Calculated properties

At the HSE06 on r2SCAN+rVV10 geometries level, wurtzite AlN co-doped with Ca (4.17% of cation sites) and Zr (4.17% of cation sites) (zero stress, single Al$_{44}$Ca$_{2}$Zr$_{2}$N$_{48}$ SQS, homogeneous polarization switching via the nonpolar h-BN-like phase) shows a theoretical E$_{g}$ (at the transition state) of 3.7 eV.

At the HSE06 on r2SCAN+rVV10 geometries level, Ge-doped zinc-blende AlN (18.8% of cation sites) with 6.25% compensating cation vacancies (stress-free, Al$_{36}$Ge$_{9}$N$_{48}$ SQS supercell, one configuration) (remark: this method missed its lab check) shows a theoretical E$_{g}$ (counting any defect levels) of 2.9 eV.

At the HSE06 on r2SCAN+rVV10 geometries level, rock salt Al0.67Sc0.33N with Zn on 12.5% of the cation sites and compensating vacancies on 4.17% of the N sites (stress-free, one quasi-random Al26Sc16Zn6N46 cell) (remark: this method missed its lab check) shows a theoretical E$_{g}$ (counting any defect levels) of 1.9 eV.

At the DD-PBE0 on r2SCAN+rVV10 geometries level, Zn-doped, O-deficient anatase TiO$_{2}$ (2 Zn_Ti + 2 V_O in 8 f.u.) (most stable of the configurations tested, unstressed, P21 space group) (remark: not checked against measurements; the anatase cell is probably only metastable; the anatase cell is partly reconstructed) shows a theoretical E$_{g}$ of 4.7 eV.

At the HSE06 hybrid DFT level, wurtzite AlN with Cr on 8.33% of the cation sites (stress-free, one quasi-random Al44Cr4N48 cell) (remark: this method missed its lab check) shows a theoretical E$_{g}$ (counting any defect levels) of 2.2 eV.

According to GGA-PBEsol, tetragonal (P42/nmc) ZrO2 with Ta on 12.5% of the cation sites and compensating vacancies on 3.12% of the cation sites (stress-free, one quasi-random Zr27Ta4O64 cell) (remark: not checked against measurements; the tetragonal cell is distorted, and is tetragonal only on average; the atoms moved further after the cell was relaxed, which leaves some stress) has a theoretical E$_{g}$ (counting any defect levels) of 3.5 eV.

According to DFT-LDA, nickel-doped tetragonal HfO$_{2}$ (space group P42/nmc) with Ni on 6.25% of its cation sites and compensating vacancies on 3.12% of its O sites (stress-free, Hf$_{30}$Ni$_{2}$O$_{62}$ SQS supercell, one configuration) (remark: not checked against measurements; the tetragonal cell is distorted, and is tetragonal only on average) has a theoretical E$_{g}$ (counting any defect levels) of 0.9 eV.

According to DFT-LDA, h-BN-like Ga$_{0.75}$Sc$_{0.25}$N with 12.5% Lu substitution on the cation sublattice, layers constrained to be planar (stress-free, Ga$_{30}$Sc$_{12}$Lu$_{6}$N$_{48}$ SQS supercell, one configuration) (remark: the same calculation in HSE06 missed its lab check) has a theoretical E$_{g}$ (counting any defect levels) of 1.6 eV.